DFT results

HSE06 run on Li2CdGeBr6 in R3, rhombohedral finished: computed VBM–CBM gap = 3.39 eV
HSE03 run on Y3Co2Ga in P4/mmm, tetragonal (remark: doubtful) finished: net magnetization = 0.26 Bohr magnetons per atom
LDA run on ordered Ta1.5Nb0.5MoC3 in P3m1, trigonal finished: DOS near EF (about ±0.4 eV) = 0.402 states/eV per atom
r2SCAN run on LaYPt2 in Amm2, orthorhombic finished: calculated density = 10.83 g/cm^3, mean NN distance = 2.956 angstrom, unit-cell parameter a = 4.524 angstrom, b = 3.879 angstrom, cell parameter along the c axis = 10.80 angstrom, ⟨d⟩ from the Pt site to its 9 NNs = 3.024 angstrom
PBEsol run on ZnSiN2 in P3m1, trigonal, at 3 GPa finished: average volume per atom = 10.3 Å³ per atom
PBEsol run on Ta4AlGe in I422, tetragonal finished: average volume per atom = 16.6 Å³ per atom
r2SCAN run on ordered Hg0.5Zn0.5PbBi2 in I-4, tetragonal finished: formation enthalpy = 0.13 eV atom⁻¹
GFN1-xTB (tight binding) run on ordered PbSe0.5Te0.5 in R-3m, rhombohedral, -3% biaxial strain in the (0001) plane (remark: without LO-TO splitting) finished: maximum zone-center phonon frequency (no LO-TO splitting) = 193 cm^-1
PET-OMAD-S (machine-learned potential) run on rock-salt BaO in Fm-3m, cubic finished: Debye temperature derived from elastic moduli = 301.1 K; vs lab value: Debye temperature 290.9 K (rock salt, 298 K, from elastic constants, Hill average of single-crystal elastic constants, ultrasonic pulse)
optB86b-vdW run on RuRh3 in Pmmm finished: formation enthalpy = 0.01 eV atom⁻¹
PET-MAD-S 1.6 (machine-learned potential) run on AlZrZnSn in Pmmm, orthorhombic finished: Voigt–Reuss–Hill shear modulus = 42.95 GPa, isotropic Young's modulus in the Voigt–Reuss–Hill (VRH) scheme = 111.6 GPa, polycrystalline Poisson's ratio ν (Hill average) = 0.299, longitudinal wave velocity of the polycrystalline aggregate = 4.712 km s⁻¹, polycrystalline transverse sound velocity = 2.524 km s⁻¹, Debye temperature derived from elastic moduli = 316.7 K
r2SCAN-L run on B2 NiMn, +4.5% uniaxial strain along [111], other dimensions held finished: DOS near EF (about ±0.2 eV) = 0.707 states/eV per atom, ⟨vF⟩ = 3.496 10⁵ m/s, spin polarisation near the Fermi level = -52.62 %, maximum site-projected spin moment = 3.763 μB, strain energy = 18.13 meV per atom, longitudinal stress in uniaxial tension (+) or compression (−) = 11.00 GPa
HLE17 run on CsCdTlCl6 in P312, trigonal, -1.5% biaxial strain in the (0001) plane finished: computed VBM–CBM gap = 2.88 eV
HSE12s run on Zr2PdNiCu2In2 in P-4m2, tetragonal finished: computed VBM–CBM gap = 0.00 eV
PBEsol run on Mg5ZnS2Te4 in Cm, monoclinic finished: average volume per atom = 28.4 Å³ per atom
OFR2 run on L12 FePd3, +4.5% biaxial strain in the (110) plane finished: net magnetization = 1.07 Bohr magnetons per atom; vs lab value: unstrained FePd3 (Cu3Au type, Pm-3m): saturation moment per atom 1.06 μB (300 K)
LAK run on Sc3WRu4 in P4/mmm, tetragonal finished: formation enthalpy = -0.51 eV atom⁻¹
LDA run on GaB2P3 in P3m1, +1.6% biaxial strain in the (0001) plane, other dimensions held (remark: doubtful: the gap is so narrow that the bands may be crossed or inverted) finished: computed VBM–CBM gap = 0.14 eV
r2SCAN run on Sr2LaRuO6 in P-1, triclinic (remark: not the ground state) finished: lowest q = 0 optical phonon frequency ν_opt (minus sign if imaginary) = 74.87 cm^-1
LDA run on ordered Ba1.5Sr0.5N2I in P1, triclinic finished: average volume per atom = 24.3 Å³ per atom
r2SCAN run on BaRuAsO6 in P312, trigonal (remark: not the ground state) finished: lowest q = 0 optical phonon frequency ν_opt (minus sign if imaginary) = 93.62 cm^-1
r2SCAN run on RbTlIn2Cl4 in P2/m, monoclinic, +3.6% biaxial strain in the (010) plane, other dimensions held finished: strain energy = 11.01 meV per atom, average in-plane stress (tensile positive) = 1.334 GPa
r2SCAN+rVV10 run on TiWSSe3 in P3m1, trigonal (remark: without LO-TO splitting) finished: maximum zone-center phonon frequency (no LO-TO splitting) = 350 cm^-1
HISS run on MgYSn2 in P4/mmm, tetragonal, +1.5% shear strain between [001] and [110] finished: DOS near EF (about ±0.2 eV) = 0.442 states/eV per atom, ⟨vF⟩ = 7.242 10⁵ m/s, strain energy = 0.463 meV per atom, tangential stress = 0.310 GPa
SevenNet-l3i5 (machine-learned potential) run on Cs2HfCl4Br2 in I4/mmm, tetragonal finished: elastic stiffness c44 = 4.42 GPa, highest Gamma-point phonon wavenumber of the calculated cell = 293.9 cm^-1, polycrystalline Poisson's ratio ν (Hill average) = 0.319, longitudinal wave velocity of the polycrystalline aggregate = 1.885 km s⁻¹, polycrystalline transverse sound velocity = 0.971 km s⁻¹, Debye temperature derived from elastic moduli = 97.75 K
HSE06 run on MgBi2HfO6 in R3, rhombohedral, +3% shear strain between [11-20] and [0001] (remark: doubtful: the k-points may have missed a band edge, or a crossing of bands) finished: computed VBM–CBM gap = 4.37 eV
PET-OMat-S (machine-learned potential) run on ordered LiIn0.5Al0.5Se2 in I-4, tetragonal finished: Voigt–Reuss–Hill shear modulus = 16.65 GPa, isotropic Young's modulus in the Voigt–Reuss–Hill (VRH) scheme = 42.90 GPa, elastic stiffness c11 = 47.75 GPa, elastic stiffness c12 = 23.44 GPa, elastic stiffness c13 = 28.25 GPa, elastic stiffness c33 = 49.47 GPa
PBEsol run on Mo3Ir2Cu3 in Amm2, orthorhombic finished: formation enthalpy = 0.14 eV atom⁻¹
HSE06 run on RhAlCu6 in P4/mmm, tetragonal finished: computed VBM–CBM gap = 0.00 eV
DSH run on BaCa3Se4 in Cmmm, on the lattice of BaCa3S4 finished: computed VBM–CBM gap = 3.07 eV
r2SCAN+D4 run on BaPO3 in R3m, rhombohedral finished: formation enthalpy = -2.46 eV atom⁻¹
r2SCAN+rVV10 run on Fe3Zn in R-3m, rhombohedral finished: average volume per atom = 11.9 Å³ per atom